| crystal | symmetry | system | method | remark | result |
|---|---|---|---|---|---|
| Li₃PSe₄ | I4̄2m | - | LDA | - | elastic Debye temperature θD 192.8 K |
| ZrSnS₄ | - | two-dimensional structure | PBEsol | - | ionization energy 6.5 eV |
| (001) PtNi₂ surface | Immm | t_film = 3.9 Å | PBEsol | - | mean nearest-neighbour (NN) spacing 2.415 Å; z_max − z_min of the slab's atomic positions 2.367 Å; min. internuclear distance 2.367 Å |
| Pb₂Bi₂Te₅ | Cm | - | PET-OMAD-S (machine-learned potential) | - | V/N 35 Å³/atom |
| Ni2GeSi | P21 | (100) surface, 14.0 Å film | PBE | - | density of states within about 0.2 eV of the Fermi energy 0.425 states/eV per atom |
| ordered Mg₀.₅Zn₀.₅O | R3̄m | neutral vacant zinc site, biaxially strained by -1.6% in the (0001) plane ({111} in cubic notation), cell of 28 atoms | HSE06 | doubtful | total magnetic moment per cell 1.997 μ_B |
| (010) CdHgZnTe₃ surface | Imm2 | t_film = 4.6 Å | PBE | - | mean nearest-neighbour (NN) spacing 2.702 Å; z_max − z_min of the slab's atomic positions 2.792 Å; min. internuclear distance 2.595 Å |
| Sc3Al2N5 | C2/m | Sr substituting for Sc (site 2 of 2), 1 in 9 | PBE | doubtful: it includes the strain energy of another functional's geometry | substitution energy 5.8 eV |
| WMo₅ | C2/m | - | r2SCAN | - | V/N 16 Å³/atom |
| (001) β-Ga₂O₃ surface | C2/m | t_film = 22.3 Å | MACE-MPA-0 (machine-learned potential) | - | surface energy σ 0.9 J/m² |
| GeSi5N8 | Pm | neutral Si interstitial, 28-atom cell, from the pure elements | optB88-vdW | doubtful: it includes the strain energy of another functional's geometry | ΔEf 2.7 eV |
| (010) AgCuO₂ surface | C2/m | t_film = 4.2 Å | PBE | - | density of states within about 0.2 eV of the Fermi energy 1.166 states/eV per atom |
| ordered Hf₀.₅Zr₀.₅GeO₄ | I4̄ | neutral vacant germanium site (site 1 of 2), 24-site supercell | PBEsol | - | total magnetic moment per cell 4 μ_B; largest atomic spin magnetic moment 0.633 μ_B |
| (101̄0) ZrTi₂N₃ surface | P3̄m1 | t_film = 10.6 Å | PBEsol | - | surface energy σ 2.9 J/m² |
| HfZrTiN₃ | Imm2 | - | PBE | - | V/N 11 Å³/atom |
| BiIr₂NbS₈ | - | two-dimensional structure | PBE | doubtful | ionization energy 5.9 eV |
| (112̄0) ordered Ga₀.₅Al₀.₅P surface | P3m1 | t_film = 5.8 Å | LDA | doubtful: it includes the strain energy of another functional's geometry | surface energy σ 1.0 J/m² |
| cubic SrSnO3 | Pm-3m | - | LDA | - | arithmetic mean of the Voigt and Reuss shear moduli 99.30 GPa; aggregate Young's modulus Y (VRH) 250.3 GPa; stiffness matrix element C11 338.6 GPa; stiffness matrix element C12 91.49 GPa; stiffness matrix element C44 85.77 GPa; VRH Poisson's ratio 0.260 |
| TaNbCN | R3m | (11-20) surface, 9.5 Å film | optB88-vdW | - | density of states within about 0.2 eV of the Fermi energy 0.467 states/eV per atom |
| WZr₃S₂Se₆ | P3m1 | neutral vacant selenium site (site 3 of 6), 36-atom supercell, referenced to the pure elements | SevenNet-0 (machine-learned potential) | doubtful: it includes the strain energy of another functional's geometry | ΔEf 2.0 eV |
| Pd₆Ge₂Si | P6̄ | - | PBEsol | - | unit-cell parameter a 6.603 Å; unit-cell parameter c 3.462 Å |
| ordered Cs₃OI₀.₅Cl₀.₅ | P6̄m2 | - | LDA | doubtful: it includes the strain energy of another functional's geometry | E_form -1.5 eV per atom |
| ordered PtGe₀.₂₅Si₀.₇₅ | Pm | - | LDA | - | density of states within about 0.4 eV of the Fermi energy 0.246 states/eV per atom |
| ordered In₀.₅Al₀.₅P₀.₅Sb₀.₃₇₅As₀.₁₂₅ | Cm | - | PBEsol | - | V/N 26 Å³/atom |